{"compound": "La2Cu2Se5", "space_group": "P42/m", "method": "MACE-MPA-0 (machine-learned potential)", "wavenumber of the lowest-lying optical phonon at the Brillouin zone centre (negative if imaginary) [cm⁻¹]": 40.41}
{"compound": "Ru2Ge", "space_group": "P-62m", "method": "MACE-MPA-0 (machine-learned potential)", "wavenumber of the lowest-lying optical phonon at the Brillouin zone centre (negative if imaginary) [cm⁻¹]": 44.07}
{"compound": "C28H18N2O2", "space_group": "P21/c", "system": "at a pressure of 4.5 GPa", "method": "r2SCAN+D3(BJ)", "wavenumber of the lowest-lying optical phonon at the Brillouin zone centre (negative if imaginary) [cm⁻¹]": 22.99}
{"compound": "UO2Cl2", "space_group": "R-3m", "method": "SevenNet-l3i5+D3(BJ) (machine-learned potential)", "wavenumber of the lowest-lying optical phonon at the Brillouin zone centre (negative if imaginary) [cm⁻¹]": 143.0}
{"compound": "Sc4SnGeSe2", "space_group": "P2/m", "method": "PET-OMAD-S (machine-learned potential)", "wavenumber of the lowest-lying optical phonon at the Brillouin zone centre (negative if imaginary) [cm⁻¹]": 76.96}
{"compound": "AgAl2S3I", "space_group": "Cm", "method": "PET-OMat-S (machine-learned potential)", "wavenumber of the lowest-lying optical phonon at the Brillouin zone centre (negative if imaginary) [cm⁻¹]": 27.70}
{"compound": "BaTiH4", "space_group": "R-3m", "method": "MACE-MPA-0 (machine-learned potential)", "wavenumber of the lowest-lying optical phonon at the Brillouin zone centre (negative if imaginary) [cm⁻¹]": 85.31}
{"compound": "CsScH2P2O8", "space_group": "P21/c", "method": "r2SCAN+D3(BJ)", "wavenumber of the lowest-lying optical phonon at the Brillouin zone centre (negative if imaginary) [cm⁻¹]": 37.38, "average high-frequency dielectric constant": 2.744, "mean long-wavelength refractive index": 1.657}
{"compound": "Ti4AlC2O", "space_group": "P-6m2", "method": "HISS", "wavenumber of the lowest-lying optical phonon at the Brillouin zone centre (negative if imaginary) [cm⁻¹]": 109.6}
{"compound": "ScGe3", "space_group": "Cmcm", "method": "MACE-MPA-0 (machine-learned potential)", "wavenumber of the lowest-lying optical phonon at the Brillouin zone centre (negative if imaginary) [cm⁻¹]": 57.61}
{"compound": "C50H60N4S2", "space_group": "P-1", "method": "r2SCAN+D3(BJ)", "wavenumber of the lowest-lying optical phonon at the Brillouin zone centre (negative if imaginary) [cm⁻¹]": 26.96}
{"compound": "In2B2P3As", "space_group": "P3m1", "method": "PET-MAD-S 1.6 (machine-learned potential)", "wavenumber of the lowest-lying optical phonon at the Brillouin zone centre (negative if imaginary) [cm⁻¹]": -32.74}
{"compound": "Ni2Co3Pd2", "space_group": "C2/m", "method": "EAM (force field)", "wavenumber of the lowest-lying optical phonon at the Brillouin zone centre (negative if imaginary) [cm⁻¹]": 113.8}
{"compound": "Sr2Zn3Ga4Pb", "space_group": "P-4m2", "method": "PET-MAD-S 1.6 (machine-learned potential)", "wavenumber of the lowest-lying optical phonon at the Brillouin zone centre (negative if imaginary) [cm⁻¹]": 19.04}
{"compound": "carbon dioxide", "space_group": "P6322", "measured": "CO2 (solid, Pa-3): refractive index 1.41 (at 589 nm)", "method": "DFT (PBEsol)", "wavenumber of the lowest-lying optical phonon at the Brillouin zone centre (negative if imaginary) [cm⁻¹]": -289.3, "average high-frequency dielectric constant": 3.074, "mean long-wavelength refractive index": 1.753, "refractive index difference n_e − n_o": 0.062}
{"compound": "BaSbH", "space_group": "P1", "method": "SevenNet-0 (machine-learned potential)", "wavenumber of the lowest-lying optical phonon at the Brillouin zone centre (negative if imaginary) [cm⁻¹]": 60.34}
{"compound": "TiPdNi2Ge2", "space_group": "P4mm", "method": "DFT (PBEsol)", "wavenumber of the lowest-lying optical phonon at the Brillouin zone centre (negative if imaginary) [cm⁻¹]": 83.06}
{"compound": "Al4W5", "space_group": "I4/mmm", "method": "EAM (force field)", "remark": "doubtful: it relaxed to a cell whose proportions differ from the given one's by over 8%", "wavenumber of the lowest-lying optical phonon at the Brillouin zone centre (negative if imaginary) [cm⁻¹]": 63.53}
{"compound": "C10H9NO2", "space_group": "P21", "method": "rVV10", "wavenumber of the lowest-lying optical phonon at the Brillouin zone centre (negative if imaginary) [cm⁻¹]": 35.46}
{"compound": "AuNCO", "space_group": "Cmcm", "method": "rVV10", "wavenumber of the lowest-lying optical phonon at the Brillouin zone centre (negative if imaginary) [cm⁻¹]": 25.08}
{"compound": "CoAgAl", "space_group": "P3m1", "method": "DFT (r2SCAN)", "wavenumber of the lowest-lying optical phonon at the Brillouin zone centre (negative if imaginary) [cm⁻¹]": -60.68}
{"compound": "ZnAl3AsSe4", "space_group": "P1", "method": "PET-MAD-S 1.6+D3(BJ) (machine-learned potential)", "wavenumber of the lowest-lying optical phonon at the Brillouin zone centre (negative if imaginary) [cm⁻¹]": 90.48}
{"compound": "antifluorite Mg2Ge", "space_group": "Fm-3m", "system": "on the lattice of Mg2Si", "method": "DFT (LDA)", "wavenumber of the lowest-lying optical phonon at the Brillouin zone centre (negative if imaginary) [cm⁻¹]": 229.0}
{"compound": "RuPt4NiGe4", "space_group": "Amm2", "method": "PET-OMat-S (machine-learned potential)", "wavenumber of the lowest-lying optical phonon at the Brillouin zone centre (negative if imaginary) [cm⁻¹]": 63.84}